Calculated properties

Formula & Space group & Case & Theory & Remark & Result \\
\hline
3C-SiC & F-43m & C-site As (As$_\text{C}$), +1 charge state, excluding phonon scattering by free carriers & PBEsol (partly with r²SCAN force constants) + T-matrix and Boltzmann transport & the same calculation in r2SCAN missed its lab check on dopants that give free carriers; the defect's scattering is probably a little low; may not be converged in the phonon mesh; rough, as it's largely extrapolated to long waves & 300 K lattice thermal conductivity at a defect density of 1E21 cm-3 79.2 W/(m K) \\
zinc-blende GaAs & F-43m & Sr on Ga's site, charge -1, Sr relaxed off the site, no free-carrier scattering & HSE06 (partly with r²SCAN force constants) + T-matrix and Boltzmann transport & the same calculation in r2SCAN missed its lab check on dopants that give free carriers; the defect's scattering is probably a little low; from a small supercell, whose images affect the defect strongly & lattice thermal conductivity at room temperature for a defect concentration of 1 × 10¹⁷ cm⁻³ 45.9 W/(m K); κ$_{lat}$(300 K) at a defect concentration of 1×10¹⁸ cm⁻³ 43.7 W/(m K); phononic thermal conductivity at room temperature with 1 × 10¹⁹ defects per cubic centimetre 34.4 W/(m K); lattice thermal conductivity at room temperature for a defect concentration of 1 × 10²⁰ cm⁻³ 17.9 W/(m K); 300 K lattice thermal conductivity at a defect density of 1E21 cm-3 6.00 W/(m K) \\